DFT results

When Co2Fe3Pd (#123) is calculated with DFT (PBEsol) (remark: without LO-TO splitting), the highest zone-center phonon is 276 cm-1.

We ran r²SCAN+SOC on As substituting for S in Pb4SnSSe4 (R3m) (1 in 4) (remark: doubtful: it includes the strain energy of another functional's geometry) and found that its substitution energy is 1.27 eV.

When a neutral Ta-on-Mo antisite defect (Ta(Mo)) in MoN3Ta2 (#189) (36-atom cell, from the pure elements) is calculated with DFT-LDA (remark: doubtful: it includes the strain energy of another functional's geometry), the formation energy is -2.13 eV.

We ran DFT (r2SCAN) on a SrZn(001) slab (#62) (6.2 Å film) and found that its calculated band gap is 0.00 eV.